First-principles data

Ca2Pt4ZnGe3 [No. 115] was studied in DFT-r2SCAN, where its CIE L* equals 80, its CIELAB red-green coordinate a* equals 1, its CIELAB yellow-blue coordinate b* equals 8 and its chroma (C*_ab) equals 8.
Within DFT-r2SCAN, Sc2PtZn [No. 123] is found to have a CIE L* of 73, a CIELAB red-green coordinate a* of 6, a CIELAB yellow-blue coordinate b* of 12 and a chroma (C*_ab) of 13.
Within DFT-r2SCAN, Mg2HfZrRh4 [No. 123] is found to have a CIE L* of 69, a CIELAB red-green coordinate a* of 3, a CIELAB yellow-blue coordinate b* of -5 and a chroma (C*_ab) of 5.
Within DFT-r2SCAN, Ba5Si3F [No. 140] is found to have a CIE L* of 72, a CIELAB red-green coordinate a* of 0.00, a CIELAB yellow-blue coordinate b* of 8 and a chroma (C*_ab) of 8.
Within DFT-r2SCAN, HfTaMnFe [No. 216] is found to have a CIE L* of 79, a CIELAB red-green coordinate a* of -2, a CIELAB yellow-blue coordinate b* of -1 and a chroma (C*_ab) of 2.
Within DFT-r2SCAN, SrAgZn [No. 187] is found to have a CIE L* of 85, a CIELAB red-green coordinate a* of 0.00, a CIELAB yellow-blue coordinate b* of -5 and a chroma (C*_ab) of 5.
Within DFT-r2SCAN, V4CH3 [No. 166] is found to have a CIE L* of 79, a CIELAB red-green coordinate a* of 2, a CIELAB yellow-blue coordinate b* of 1 and a chroma (C*_ab) of 2.
Within DFT-r2SCAN, Ba2Pt8As [No. 38] is found to have a CIE L* of 80, a CIELAB red-green coordinate a* of 1, a CIELAB yellow-blue coordinate b* of 4 and a chroma (C*_ab) of 4.
Sc4PtZnGa2 [No. 166] was studied in DFT-r2SCAN, where its CIE L* equals 74, its CIELAB red-green coordinate a* equals 1, its CIELAB yellow-blue coordinate b* equals 1 and its chroma (C*_ab) equals 2.
TiRh4Zn2In [No. 123] was studied in DFT-r2SCAN, where its CIE L* equals 79, its CIELAB red-green coordinate a* equals 0.00, its CIELAB yellow-blue coordinate b* equals -1 and its chroma (C*_ab) equals 1.
TbAl [No. 57] was studied in DFT-r2SCAN, where its CIE L* equals 78, its CIELAB red-green coordinate a* equals 0.00, its CIELAB yellow-blue coordinate b* equals 5 and its chroma (C*_ab) equals 5.
Within DFT-r2SCAN, Sr2Pd3CuGe4 [No. 115] is found to have a CIE L* of 72, a CIELAB red-green coordinate a* of 13, a CIELAB yellow-blue coordinate b* of 7 and a chroma (C*_ab) of 14.
Within DFT-r2SCAN, MgMn2Ga2 [P4/mbm] is found to have a CIE L* of 82, a CIELAB red-green coordinate a* of 1, a CIELAB yellow-blue coordinate b* of 8 and a chroma (C*_ab) of 8.
SbAs [C2/m] was studied in r²SCAN+rVV10, where its CIE L* equals 77, its CIELAB red-green coordinate a* equals -1, its CIELAB yellow-blue coordinate b* equals 0.00 and its chroma (C*_ab) equals 1.
Within r²SCAN+rVV10, NiInZrTe3 [No. 11] is found to have a CIE L* of 71, a CIELAB red-green coordinate a* of -1, a CIELAB yellow-blue coordinate b* of -1 and a chroma (C*_ab) of 1.
Within DFT-r2SCAN, VCrIrAl [F-43m] is found to have a CIE L* of 79, a CIELAB red-green coordinate a* of -4, a CIELAB yellow-blue coordinate b* of 2 and a chroma (C*_ab) of 5.
PdAg [No. 187] was studied in DFT-r2SCAN, where its CIE L* equals 78, its CIELAB red-green coordinate a* equals 4, its CIELAB yellow-blue coordinate b* equals 0.00 and its chroma (C*_ab) equals 4.
Within DFT-r2SCAN, AgTa3S6 [P63/mcm] is found to have a CIE L* of 59, a CIELAB red-green coordinate a* of -1, a CIELAB yellow-blue coordinate b* of -6 and a chroma (C*_ab) of 6.
Within DFT-r2SCAN, Ru5CuGa6 [No. 71] is found to have a CIE L* of 75, a CIELAB red-green coordinate a* of 1, a CIELAB yellow-blue coordinate b* of 4 and a chroma (C*_ab) of 5.
Ba3Zn8In3 [No. 71] was studied in DFT-r2SCAN, where its CIE L* equals 86, its CIELAB red-green coordinate a* equals 0.00, its CIELAB yellow-blue coordinate b* equals 1 and its chroma (C*_ab) equals 1.
Within DFT-r2SCAN, Y3Mg3Cu2Au [No. 189] is found to have a CIE L* of 85, a CIELAB red-green coordinate a* of -5, a CIELAB yellow-blue coordinate b* of 12 and a chroma (C*_ab) of 13.
Within r²SCAN+rVV10, BiPtTe [No. 198] is found to have a CIE L* of 78, a CIELAB red-green coordinate a* of 2, a CIELAB yellow-blue coordinate b* of -3 and a chroma (C*_ab) of 4.
Within DFT-r2SCAN, Mg8RuZn2 [No. 12] is found to have a CIE L* of 86, a CIELAB red-green coordinate a* of 1, a CIELAB yellow-blue coordinate b* of -2 and a chroma (C*_ab) of 2.
Within DFT-r2SCAN, CaYB12 [No. 123] is found to have a CIE L* of 52, a CIELAB red-green coordinate a* of -5, a CIELAB yellow-blue coordinate b* of -15 and a chroma (C*_ab) of 16.
Zn2Al [I4/mmm] was studied in DFT-r2SCAN, where its CIE L* equals 90, its CIELAB red-green coordinate a* equals 4, its CIELAB yellow-blue coordinate b* equals -6 and its chroma (C*_ab) equals 7.
Within DFT-r2SCAN, La2Ni3ZnP4 [No. 115] is found to have a CIE L* of 73, a CIELAB red-green coordinate a* of 1, a CIELAB yellow-blue coordinate b* of 0.00 and a chroma (C*_ab) of 1.
CaZn4Ge3 [No. 123] was studied in DFT-r2SCAN, where its CIE L* equals 78, its CIELAB red-green coordinate a* equals 1, its CIELAB yellow-blue coordinate b* equals -4 and its chroma (C*_ab) equals 4.
NiPdCu2 [No. 123] was studied in DFT-r2SCAN, where its CIE L* equals 84, its CIELAB red-green coordinate a* equals 0.00, its CIELAB yellow-blue coordinate b* equals 4 and its chroma (C*_ab) equals 4.
Sr2Au4ZnAl3 [P-4m2] was studied in DFT-r2SCAN, where its CIE L* equals 86, its CIELAB red-green coordinate a* equals 0.00, its CIELAB yellow-blue coordinate b* equals 0.00 and its chroma (C*_ab) equals 0.00.
Within DFT-r2SCAN, Ca2Cu2Al3 [C2/m] is found to have a CIE L* of 80, a CIELAB red-green coordinate a* of 4, a CIELAB yellow-blue coordinate b* of 1 and a chroma (C*_ab) of 4.
Sc4MgZnGa2 [No. 166] was studied in DFT-r2SCAN, where its CIE L* equals 79, its CIELAB red-green coordinate a* equals 1, its CIELAB yellow-blue coordinate b* equals 0.00 and its chroma (C*_ab) equals 2.
Within DFT-r2SCAN, AgZn2GaSe4 [No. 6] is found to have a CIE L* of 56, a CIELAB red-green coordinate a* of -1, a CIELAB yellow-blue coordinate b* of -4 and a chroma (C*_ab) of 4.